r²SCAN predicts that a Mn2TiSe4(010) slab [Cm] (7.0 Å film) has an electron affinity of 4.69 eV. r²SCAN+D3(BJ) predicts that an In3Ga2As5(100) slab [C2] (14.0 Å film) has an electron affinity of 3.55 eV. GAM gives a nanosheet of Sn2WMo2S10 [Cm] (1 layer) an electron affinity of 5.27 eV. Experiment gives BeO (P63mc) an electron affinity of 1.5 eV. PBEsol predicts that the (0001) surface of BeO [P63/m] (5.5 Å film) has an electron affinity of 1.69 eV. HSEsol predicts that a sheet of InSbSeTe2 (remark: doubtful) has an electron affinity of 4.93 eV. As measured, CuInS2 (chalcopyrite, I-42d) has an electron affinity of 4.04 eV. HISS predicts that a CuInS2(010) slab [Pna2_1] (15.5 Å film) has an electron affinity of 4.11 eV. optPBE-vdW gives a Cs2CaI4(100) slab [I4/mmm] (15.1 Å film) an electron affinity of 2.24 eV. LDA predicts that the (11-20) surface of Al3B2As5 [R3m] (7.5 Å film) has an electron affinity of 4.61 eV. PBEsol gives Cl substituting for F in a sheet of AcFBrI (1 in 9) an electron affinity of 3.09 eV. PBEsol gives the (11-20) surface of GaAlBi2 [R3m] (4.5 Å film) an electron affinity of 3.72 eV. HSE06 gives the (010) surface of Cd2HgZn2S5 [Cm] (6.0 Å film) an electron affinity of 3.76 eV. r²SCAN gives an InAl2As3(100) slab [Pmn2_1] (6.2 Å film) an electron affinity of 4.71 eV. LDA gives a RbAuSeS2(100) slab [C2/c] (12.1 Å film) an electron affinity of 3.41 eV. r²SCAN predicts that a wurtzite-derived Mg2SbN3(100) slab (15.4 Å film) has an electron affinity of 3.07 eV. HISS+SOC predicts that the (100) surface of La2OSe2 [Cmc21] (6.2 Å film) has an electron affinity of 2.25 eV. HSE06 gives a Ba2BiNbO6(010) slab [C2/m] (12.0 Å film) an electron affinity of 2.15 eV. HSEsol gives a K2NiF4-type Ca2SiO4(100) slab (3.6 Å film) an electron affinity of 1.15 eV. PBEsol gives the (001) surface of RaAg2SnSe4 [I222] (8.5 Å film) an electron affinity of 4.10 eV. rVV10 gives a nanosheet of TiS2 [P6_3mc] (2 layers) (remark: doubtful: the smearing may have much effect on the result) an electron affinity of 5.90 eV. MS1 predicts that the (11-20) surface of HgPbO3 [R-3] (11.6 Å film) has an electron affinity of 6.38 eV. vdW-DF-cx gives a Na2Cu2ZrS4(001) slab [C2/m] (13.0 Å film) an electron affinity of 2.75 eV. LDA predicts that a NaSO2Br(010) slab [P2_1/m] (8.2 Å film) has an electron affinity of 5.27 eV. In the lab, BaTiO3 (P4mm) shows an electron affinity of 3.82 eV. LDA gives a BaTiO3(110) slab [C2/c] (15.1 Å film) an electron affinity of 1.82 eV. SCAN predicts that an α-Mg2C3(001) slab (5.6 Å film) has an electron affinity of 2.53 eV. vdW-DF-C09 predicts that a nanosheet of CaOCl [C2/m] (3 layers) has an electron affinity of 4.75 eV. HSE06 gives S substituting for Cl (site 3 of 3) in a sheet of VNICl3 (5.56% S) (remark: doubtful) an electron affinity of 5.83 eV. optB88-vdW gives a TlPS3(110) slab [Immm] (15.4 Å film) an electron affinity of 4.01 eV. r²SCAN predicts that a RbMgSb(100) slab [P4/nmm] (17.0 Å film) has an electron affinity of 2.20 eV. r²SCAN+D3(BJ) predicts that a nanosheet of LiInI4O12 [P-1] (1 layer) has an electron affinity of 3.48 eV. MS-PBEl gives a (10-10)-cut slab of Li3LaAs2 (about 11 Å thick, with Na for the outermost Li) an electron affinity of 2.55 eV. PBEsol+U gives a melilite-type Ba2CuGe2O7(100) slab (12.7 Å film) an electron affinity of 3.59 eV. LDA gives a nanosheet of Pb2CdO2I2 [C2/m] (1 layer) an electron affinity of 3.42 eV.